Sc3Sb2Te (P-3m1), on the lattice of Y3Sb2Te
functional: r2SCAN
second-order elastic constant C33: 68.75 GPa
second-order elastic constant C44: 25.40 GPa
polycrystalline Poisson's ratio ν (Hill average): 0.184
longitudinal wave velocity of the polycrystalline aggregate: 3.816 km s⁻¹
speed of sound (shear waves, polycrystal): 2.374 km s⁻¹
ΘD (elastic): 251.2 K

CaAuP (I-4m2)
functional: r2SCAN
second-order elastic constant C33: 163.6 GPa
second-order elastic constant C44: 23.16 GPa
polycrystalline Poisson's ratio ν (Hill average): 0.340
longitudinal wave velocity of the polycrystalline aggregate: 4.126 km s⁻¹
speed of sound (shear waves, polycrystal): 2.032 km s⁻¹
ΘD (elastic): 245.2 K

Li2SiSO6 (R3)
functional: PBE0+SOC
second-order elastic constant C33: 138.9 GPa
second-order elastic constant C44: 23.72 GPa
polycrystalline Poisson's ratio ν (Hill average): 0.255

Nb10Pb7 (P-31m)
functional: HSE06
second-order elastic constant C33: 154.4 GPa
second-order elastic constant C44: 58.87 GPa
polycrystalline Poisson's ratio ν (Hill average): 0.315
longitudinal wave velocity of the polycrystalline aggregate: 4.061 km s⁻¹
speed of sound (shear waves, polycrystal): 2.110 km s⁻¹
ΘD (elastic): 255.5 K

Ga2BP2As (I-4m2)
functional: PBEsol
second-order elastic constant C33: 176.2 GPa
second-order elastic constant C44: 70.66 GPa
polycrystalline Poisson's ratio ν (Hill average): 0.242
empirically predicted hardness HV: 9.192 GPa
longitudinal wave velocity of the polycrystalline aggregate: 6.315 km s⁻¹
speed of sound (shear waves, polycrystal): 3.683 km s⁻¹

Ti2Mo5 (I4/mmm)
functional: r2SCAN
second-order elastic constant C33: 332.6 GPa
second-order elastic constant C44: 67.57 GPa
polycrystalline Poisson's ratio ν (Hill average): 0.324
longitudinal wave velocity of the polycrystalline aggregate: 6.103 km s⁻¹
speed of sound (shear waves, polycrystal): 3.116 km s⁻¹
ΘD (elastic): 415.7 K

Sr4IrAg3 (R-3m)
functional: HSE06
second-order elastic constant C33: 64.14 GPa
second-order elastic constant C44: 16.82 GPa
polycrystalline Poisson's ratio ν (Hill average): 0.296
longitudinal wave velocity of the polycrystalline aggregate: 2.942 km s⁻¹
speed of sound (shear waves, polycrystal): 1.584 km s⁻¹
ΘD (elastic): 172.3 K

InHBr2 (I4/mcm)
functional: SG4
remark: doubtful: it relaxed to a cell whose proportions differ from the given one's by over 8%
second-order elastic constant C33: 12.58 GPa
second-order elastic constant C44: 6.98 GPa
polycrystalline Poisson's ratio ν (Hill average): 0.318
longitudinal wave velocity of the polycrystalline aggregate: 2.330 km s⁻¹
speed of sound (shear waves, polycrystal): 1.203 km s⁻¹
ΘD (elastic): 135.7 K

ScPd6Ge2 (P-62m)
functional: r2SCAN
second-order elastic constant C33: 155.1 GPa
second-order elastic constant C44: 52.42 GPa
polycrystalline Poisson's ratio ν (Hill average): 0.374
longitudinal wave velocity of the polycrystalline aggregate: 4.540 km s⁻¹
speed of sound (shear waves, polycrystal): 2.036 km s⁻¹
ΘD (elastic): 274.6 K

Pt6CdAl (P4/mmm), at the lattice parameters of Pt6InAl
functional: r2SCAN
second-order elastic constant C33: 287.1 GPa
second-order elastic constant C44: 91.73 GPa
polycrystalline Poisson's ratio ν (Hill average): 0.360
longitudinal wave velocity of the polycrystalline aggregate: 4.229 km s⁻¹
speed of sound (shear waves, polycrystal): 1.977 km s⁻¹
ΘD (elastic): 265.8 K

KTlI2 (R-3m)
functional: SOGGA11-X
second-order elastic constant C33: 19.57 GPa
second-order elastic constant C44: 10.05 GPa
polycrystalline Poisson's ratio ν (Hill average): 0.308
longitudinal wave velocity of the polycrystalline aggregate: 2.205 km s⁻¹
speed of sound (shear waves, polycrystal): 1.160 km s⁻¹
ΘD (elastic): 107.8 K

NbW4 (I4/m)
functional: PBEsol
second-order elastic constant C33: 505.3 GPa
second-order elastic constant C44: 124.9 GPa
polycrystalline Poisson's ratio ν (Hill average): 0.298
longitudinal wave velocity of the polycrystalline aggregate: 5.256 km s⁻¹
speed of sound (shear waves, polycrystal): 2.819 km s⁻¹
ΘD (elastic): 372.0 K